[GGA-PBEsol] Ta₂ZnO₆ [No. 136]: enthalpy of formation = -2.6 eV atom⁻¹
[HISS] Ag₈Sc₂Ca₃SrGe₆ [No. 42]: density of states within about 0.4 eV of the Fermi energy = 0.330 states/eV per atom
[GGA-PBEsol] K₂SiF₂Br₂Cl₂ [No. 69]: mean atomic volume = 24 Å³ per atom
[GGA-PBEsol] CdF2 [P42/mnm], Ga substituting for Cd, 1 in 8: substitution energy = -0.4 eV